According to r²SCAN-D4//ωB97X-D3(BJ), the gas-phase dissociative ionization e⁻ + MoF5(NHtBu) → MoF5⁺ + NHtBu + 2 e⁻ (remark: not checked against measurements) has an Eth (thermochemical, 0 K) of 12.06 eV.

According to r²SCAN-D4//ωB97X-D3(BJ), dissociative electron attachment to gas-phase SnBrI yielding I⁻ and SnBr (remark: not checked against measurements) has an Eth (thermochemical, 0 K) of -0.28 eV.

At the CCSD(T)//ωB97X-D3(BJ) level, the appearance of Cl⁺ from gaseous LaCl₂Br under electron impact (co-products: LaClBr + 2 e⁻) (remark: not checked against measurements) shows an Eth (thermochemical, 0 K) of 18.19 eV.

At the PBE0-D3(BJ)//ωB97X-D3(BJ) level, the gas-phase dissociative ionization e⁻ + SiH2(NsBu2) → SiH(NsBu2)⁺ + H + 2 e⁻ (remark: not checked against measurements) shows an Eth (thermochemical, 0 K) of 9.50 eV.

According to CCSD(T)//ωB97X-D3(BJ), the gas-phase dissociative ionization e⁻ + GeH2(NCMe) → GeH2 + MeCN⁺ + 2 e⁻ (NCMe: acetonitrile) (remark: not checked against measurements) has an Eth (thermochemical, 0 K) of 12.77 eV.

According to ωB97M-V//ωB97X-D3(BJ), the gas-phase DEA channel SnF(NH₂) + e⁻ → SnF + NH₂⁻ (remark: not checked against measurements) has an Eth (thermochemical, 0 K) of 2.66 eV.

At the CCSD(T)//ωB97X-D3(BJ) level, the gas-phase ion-pair formation e⁻ + InH2(OiPr) → InH2⁻ + OiPr⁺ (rearranged) + e⁻ (remark: not checked against measurements) shows an Eth (thermochemical, 0 K) of 7.78 eV.

According to r²SCAN-D4//ωB97X-D3(BJ), the gas-phase dissociative ionization e⁻ + NS → N⁺ + S + 2 e⁻ (remark: not checked against measurements) has an Eth (thermochemical, 0 K) of 19.62 eV.